Within r2SCAN+rVV10, α-quartz SiO2(10-10) with 7.6 vicinal silanols per nm², after adsorbing 0.8 HF per nm² (1.31 nm² cell) is found to have a ⟨q$_{Bader}$⟩, added F, CN_Si = 1 of -0.88 e and a d_F-Si (avg.), added F bound to 1 Si of 1.591 Å.

Within PBEsol on HSE06 geometries, a pair made of oxygen-site fluorine and oxygen-site fluorine in rutile TiO$_2$ [P4$_2$/mnm] (charge 0, spin 1, about C2 symmetry, nucleus: O with 3 Ti at 1.87 to 2.02 Å, 2.02 Å from the atom with the most spin, mean of 2 alike) (remark: the sign means little, as η is near 1) is found to have a nuclear quadrupole coupling constant of ¹⁷O of 0.92 MHz.

an interstitial germanium impurity in amorphous hydrogenated silicon-rich nitride (SiN:H, 13% H) (in charge state 0, mean value across supercells) was studied in HSE06 on r2SCAN geometries (remark: not checked against measurements; the glass is a bond-switching model), where its diffusion barrier for 10 Å of travel starting at the global-minimum site equals 3.43 eV.

A Zn atom (bonded to 4 O; 2.67 Å from the defect) at an O vacancy with one H 2.1 Å away (charge -1; as H on metal; the missing O was bonded to 1 In, 1 Ga and 1 Zn; the metals nearest to the vacant site are Zn at 1.5 Å, Ga at 1.6 Å, In at 2.4 Å, Ga at 3.1 Å and Zn at 3.3 Å) in amorphous oxide with a metal composition of In:Ga:Zn = 1:3:2 was studied in LAK on r2SCAN geometries (remark: such values missed their lab check; a learned potential made the glass; the structure isn't a minimum in HSE06; metals trap two of the electrons, and in HSE06 such forms are almost never as stable as charge +1), where its C_Q(⁶⁷Zn) equals -12.2 MHz.